Simulation summary

α-cristobalite SiO2(101) with 4.9 Q3 silanols (single Si-OH) per nm², reaction O-Mg(C5H5)* + H2O + H2O → O-Mg(OH)* + CpH + H2O (co-reactant's ligand exchange; following O-H* + MgCp2 → O-Mg(C5H5)* + CpH; the grafted Mg is bonded to one O and one OH of the surface), 1.63 nm² supercell by r2SCAN+rVV10 -> length of the longest of 5 scissile Mg–C bonds in the TS geometry 3.04 angstrom, lower bound on the imaginary frequency of the transition state 885 1/cm